Calculated properties

W2Cr (space group I4/mmm) | HSEsol | theoretical band gap 0.00 eV
SrMg5S6 (space group C2/m) | hybrid DFT (HSE06) | theoretical band gap 4.13 eV